## diamond cubic Si [Fd-3m], Au on Si's site next to interstitial F, charge +1, spin 1/2, about Cs symmetry, nucleus: Si with 4 Si at 2.34 to 2.37 Å, 5.6 Å from the atom with the most spin
PBEsol on HSE06 geometries results
remark: the isotropic part lacks core polarization
²⁹Si a_iso: -24.4 MHz
b(²⁹Si) (A∥ = a + 2b): -0.46 MHz